Crystal  Symmetry  Method  Remark  Enthalpy of formation [eV per atom]
Mo2WTaN4  Amm2, No. 38  PET-OMat-S (machine-learned potential)  -  -0.58
Sr3Na3AsSb2  P-62m, No. 189  MS1  -  -0.89
Cu2AgPS4  Pmn21, No. 31  r²SCAN  -  -0.36
SnMn2Te4  Cmmm, No. 65  GGA-PBEsol  not the ground state  -0.04